Relaxed structures from a DFT study of these cases:
- the Ni-Cl pair (Ni on Cu's site and Cl on Cu's site) in Cu (Fm-3m); 108-site supercell
- Ni on Cu's site in Cu (Fm-3m); 108-site supercell
- Cl on Cu's site in Cu (Fm-3m); 108-site supercell

They can include metastable forms, forms that only their symmetry keeps from distorting, and reference structures, such as a clean host or a free molecule. Many lattices were held, and may come from another functional. Learned potentials proposed many of the starting structures, and made any amorphous part.

A supercell with Ni in place of Cu and Cl in place of Cu (1 Cl, 106 Cu and 1 Ni atoms), relaxed in r2SCAN:
108
Lattice="0 0 10.7158 10.7158 0 0 0 10.7158 0" pbc="T T T"
Cu 0.07 0.047 0
Cu 3.574 0.008 0
Ni 7.098 0.046 0
Cu 1.809 1.805 0
Cu 5.358 1.786 0
Cu 8.929 1.806 0
Cu 0.013 3.57 0
Cu 3.58 3.564 0
Cu 7.136 3.57 0
Cu 1.808 5.336 0
Cu 5.339 5.335 0
Cu 8.937 5.35 0
Cu 0.04 7.103 0
Cu 3.574 7.131 0
Cu 7.097 7.074 0
Cu 1.794 8.923 0
Cu 5.338 8.93 0
Cl 8.684 9.176 0
Cu 1.794 0.007 1.795
Cu 5.348 0.011 1.792
Cu 0.012 1.801 1.793
Cu 3.57 1.794 1.793
Cu 7.133 1.796 1.792
Cu 1.792 3.575 1.792
Cu 5.35 3.574 1.793
Cu 8.93 3.571 1.795
Cu 7.137 5.35 1.795
Cu 0.008 5.351 1.79
Cu 3.569 5.352 1.792
Cu 1.793 7.136 1.79
Cu 5.343 7.132 1.793
Cu 8.937 7.09 1.834
Cu 0.054 8.922 1.834
Cu 3.572 8.93 1.795
Cu 8.938 0.072 1.875
Cu 7.072 8.922 1.875
Cu 0.011 0.007 3.585
Cu 3.568 0.01 3.576
Cu 7.129 0.015 3.593
Cu 1.792 1.795 3.577
Cu 5.348 1.796 3.578
Cu 8.929 1.813 3.598
Cu 0.01 3.576 3.577
Cu 3.57 3.574 3.577
Cu 7.133 3.576 3.576
Cu 8.93 5.335 3.592
Cu 1.789 5.355 3.576
Cu 5.349 5.352 3.577
Cu 0.006 7.137 3.58
Cu 3.568 7.134 3.577
Cu 7.137 7.133 3.585
Cu 1.809 8.929 3.592
Cu 5.331 8.931 3.598
Cu 8.936 8.923 3.596
Cu 1.79 0.009 5.358
Cu 5.343 0.013 5.358
Cu 8.931 0.012 5.358
Cu 0.011 1.797 5.358
Cu 3.569 1.797 5.358
Cu 7.131 1.801 5.358
Cu 1.793 3.575 5.358
Cu 5.347 3.575 5.358
Cu 8.929 3.574 5.358
Cu 0.009 5.354 5.358
Cu 3.569 5.351 5.358
Cu 7.135 5.354 5.358
Cu 1.79 7.135 5.358
Cu 5.347 7.133 5.358
Cu 8.933 7.127 5.358
Cu 0.017 8.927 5.358
Cu 3.57 8.93 5.358
Cu 7.131 8.929 5.358
Cu 0.011 0.007 7.131
Cu 3.568 0.01 7.14
Cu 7.129 0.015 7.123
Cu 1.792 1.795 7.139
Cu 5.348 1.796 7.138
Cu 8.929 1.813 7.118
Cu 0.01 3.576 7.139
Cu 3.57 3.574 7.139
Cu 7.133 3.576 7.14
Cu 8.93 5.335 7.124
Cu 1.789 5.355 7.14
Cu 5.349 5.352 7.139
Cu 0.006 7.137 7.136
Cu 3.568 7.134 7.139
Cu 7.137 7.133 7.131
Cu 1.809 8.929 7.124
Cu 5.331 8.931 7.118
Cu 8.936 8.923 7.12
Cu 8.938 0.072 8.841
Cu 7.072 8.922 8.841
Cu 1.794 0.007 8.921
Cu 5.348 0.011 8.923
Cu 0.012 1.801 8.923
Cu 3.57 1.794 8.923
Cu 7.133 1.796 8.923
Cu 1.792 3.575 8.924
Cu 5.35 3.574 8.923
Cu 8.93 3.571 8.921
Cu 7.137 5.35 8.921
Cu 0.008 5.351 8.926
Cu 3.569 5.352 8.924
Cu 1.793 7.136 8.926
Cu 5.343 7.132 8.923
Cu 8.937 7.09 8.882
Cu 0.054 8.922 8.882
Cu 3.572 8.93 8.921

A supercell with Ni in place of Cu and Cl in place of Cu (1 Cl, 106 Cu and 1 Ni atoms), relaxed in r2SCAN:
108
Lattice="0 0 10.7158 10.7158 0 0 0 10.7158 0" pbc="T T T"
Cl 3.455 0 0
Ni 7.18 0 0
Cu 10.695 0 0
Cu 5.435 1.826 0
Cu 8.927 1.792 0
Cu 1.718 1.861 0
Cu 3.581 3.588 0
Cu 7.169 3.593 0
Cu 10.691 3.595 0
Cu 1.777 5.358 0
Cu 5.373 5.358 0
Cu 8.93 5.358 0
Cu 3.581 7.128 0
Cu 7.169 7.122 0
Cu 10.691 7.121 0
Cu 1.718 8.855 0
Cu 5.435 8.889 0
Cu 8.927 8.924 0
Cu 5.435 0 1.826
Cu 8.927 0 1.792
Cu 3.579 1.848 1.848
Cu 7.162 1.787 1.787
Cu 10.7 1.796 1.796
Cu 1.778 3.585 1.797
Cu 5.369 3.579 1.79
Cu 8.927 3.579 1.795
Cu 3.574 5.358 1.796
Cu 7.148 5.358 1.794
Cu 10.706 5.358 1.796
Cu 1.778 7.131 1.797
Cu 5.369 7.137 1.79
Cu 8.927 7.137 1.795
Cu 3.579 8.868 1.848
Cu 7.162 8.929 1.787
Cu 10.7 8.92 1.796
Cu 1.718 0 1.861
Cu 3.581 0 3.588
Cu 7.169 0 3.593
Cu 10.691 0 3.595
Cu 1.778 1.797 3.585
Cu 5.369 1.79 3.579
Cu 8.927 1.795 3.579
Cu 3.573 3.593 3.593
Cu 7.146 3.575 3.575
Cu 10.706 3.579 3.579
Cu 1.776 5.358 3.579
Cu 5.365 5.358 3.576
Cu 8.924 5.358 3.58
Cu 3.573 7.123 3.593
Cu 7.146 7.141 3.575
Cu 10.706 7.137 3.579
Cu 1.778 8.919 3.585
Cu 5.369 8.926 3.579
Cu 8.927 8.921 3.579
Cu 1.777 0 5.358
Cu 5.373 0 5.358
Cu 8.93 0 5.358
Cu 3.574 1.796 5.358
Cu 7.148 1.794 5.358
Cu 10.706 1.796 5.358
Cu 1.776 3.579 5.358
Cu 5.365 3.576 5.358
Cu 8.924 3.58 5.358
Cu 3.571 5.358 5.358
Cu 7.145 5.358 5.358
Cu 10.703 5.358 5.358
Cu 1.776 7.137 5.358
Cu 5.365 7.14 5.358
Cu 8.924 7.136 5.358
Cu 3.574 8.919 5.358
Cu 7.148 8.922 5.358
Cu 10.706 8.92 5.358
Cu 3.581 0 7.128
Cu 7.169 0 7.122
Cu 10.691 0 7.121
Cu 1.778 1.797 7.131
Cu 5.369 1.79 7.137
Cu 8.927 1.795 7.137
Cu 3.573 3.593 7.123
Cu 7.146 3.575 7.141
Cu 10.706 3.579 7.137
Cu 1.776 5.358 7.137
Cu 5.365 5.358 7.14
Cu 8.924 5.358 7.136
Cu 3.573 7.123 7.123
Cu 7.146 7.141 7.141
Cu 10.706 7.137 7.137
Cu 1.778 8.919 7.131
Cu 5.369 8.926 7.137
Cu 8.927 8.921 7.137
Cu 1.718 0 8.855
Cu 5.435 0 8.889
Cu 8.927 0 8.924
Cu 3.579 1.848 8.868
Cu 7.162 1.787 8.929
Cu 10.7 1.796 8.92
Cu 1.778 3.585 8.919
Cu 5.369 3.579 8.926
Cu 8.927 3.579 8.921
Cu 3.574 5.358 8.919
Cu 7.148 5.358 8.922
Cu 10.706 5.358 8.92
Cu 1.778 7.131 8.919
Cu 5.369 7.137 8.926
Cu 8.927 7.137 8.921
Cu 3.579 8.868 8.868
Cu 7.162 8.929 8.929
Cu 10.7 8.92 8.92

A supercell with Ni in place of Cu and Cl in place of Cu (1 Cl, 106 Cu and 1 Ni atoms), relaxed in r2SCAN:
108
Lattice="0 0 10.7158 10.7158 0 0 0 10.7158 0" pbc="T T T"
Cu 1.808 1.786 0.024
Cu 5.34 1.778 0.023
Cu 8.92 1.776 0.016
Cu 0.005 3.577 0.014
Cu 3.573 3.579 0.007
Cu 7.133 3.58 0.012
Cu 1.792 5.364 0.007
Cu 5.352 5.364 0.006
Cu 8.93 5.38 0.024
Cu 0.007 7.145 0.007
Cu 3.575 7.147 0.008
Cu 7.135 7.143 0.006
Cu 1.792 8.924 0.006
Cu 5.361 8.933 0.006
Cu 8.922 8.912 0.023
Cu 0.008 10.705 0.012
Cu 3.571 10.707 0.006
Ni 7.14 10.712 0.012
Cu 0.008 1.783 1.784
Cu 3.572 1.785 1.786
Cu 7.129 1.776 1.776
Cu 1.792 3.581 1.786
Cu 5.351 3.58 1.785
Cu 8.927 3.58 1.784
Cu 0.009 5.364 1.786
Cu 3.573 5.366 1.786
Cu 7.134 5.363 1.785
Cu 1.795 7.145 1.786
Cu 5.351 7.146 1.784
Cu 8.929 7.144 1.786
Cu 0.008 8.923 1.785
Cu 3.574 8.923 1.784
Cu 7.133 8.928 1.778
Cu 1.791 10.706 1.785
Cu 5.356 10.705 1.778
Cu 8.92 10.701 1.776
Cu 1.808 1.786 3.547
Cu 5.334 1.785 3.547
Cu 8.926 1.782 3.546
Cu 8.93 5.38 3.547
Cu 8.928 8.906 3.547
Cu 0.008 3.58 3.557
Cu 3.572 3.581 3.565
Cu 7.134 3.578 3.555
Cu 1.792 5.364 3.566
Cu 5.352 5.365 3.565
Cu 0.009 7.144 3.565
Cu 3.573 7.145 3.564
Cu 7.136 7.145 3.563
Cu 1.793 8.924 3.565
Cu 5.353 8.925 3.565
Cu 0.006 10.706 3.555
Cu 3.573 10.708 3.563
Cu 7.133 10.705 3.557
Cu 0.065 1.786 5.291
Cu 3.572 1.788 5.346
Cu 7.077 1.785 5.29
Cu 5.346 3.581 5.349
Cu 8.929 3.637 5.291
Cu 3.573 5.366 5.35
Cu 7.136 5.37 5.35
Cu 1.794 7.145 5.35
Cu 5.353 7.145 5.349
Cu 8.931 7.144 5.346
Cu 0.009 8.918 5.349
Cu 3.573 8.924 5.349
Cu 8.929 10.649 5.29
Cu 1.798 10.708 5.35
Cu 1.797 3.582 5.35
Cu 0.01 5.369 5.35
Cu 7.136 8.918 5.35
Cu 5.346 10.708 5.35
Cu 1.805 1.788 7.146
Cu 5.338 1.787 7.146
Cl 8.925 1.781 7.115
Cu 0.062 3.634 7.147
Cu 3.572 3.585 7.145
Cu 7.082 3.634 7.148
Cu 1.81 5.381 7.145
Cu 5.337 5.382 7.145
Cu 8.932 5.377 7.146
Cu 0.014 7.144 7.145
Cu 3.574 7.146 7.146
Cu 7.134 7.146 7.147
Cu 1.81 8.908 7.145
Cu 5.337 8.909 7.146
Cu 8.931 8.91 7.146
Cu 0.062 10.654 7.148
Cu 3.574 10.706 7.147
Cu 7.079 10.651 7.147
Cu 3.573 1.787 8.943
Cu 1.798 3.581 8.94
Cu 5.346 3.579 8.94
Cu 0.009 5.37 8.94
Cu 3.573 5.366 8.94
Cu 7.136 5.369 8.939
Cu 1.794 7.145 8.94
Cu 5.354 7.146 8.941
Cu 8.93 7.145 8.943
Cu 0.008 8.918 8.94
Cu 3.574 8.926 8.941
Cu 7.137 8.925 8.947
Cu 1.797 10.708 8.939
Cu 5.353 10.709 8.947
Cu 0.061 1.786 8.996
Cu 7.082 1.78 9.002
Cu 8.93 3.632 8.996
Cu 8.924 10.654 9.002
